Simulation summary

Calculations on ScAlSiO (space group R-3m) with r2SCAN yield a density of states within about 0.2 eV of the Fermi level of 0.109 states/eV per atom.
With PBEsol, we obtain for InAlSe3 (space group P63/mmc) (remark: doubtful) a density of states within about 0.2 eV of the Fermi level of 0.018 states/eV per atom.